First-principles data

* clean Cu(111), ordered monolayer of the carboxylic acid C13H10O2 (R-COOH → RCOO* + ½ H2, R = biphenyl-4-yl), 3.64 molecules per nm², 1 per cell: rev-vdW-DF2 (remark: this kind of calculation missed its lab check; such changes were mostly too negative) change in work function on coating -1.21 eV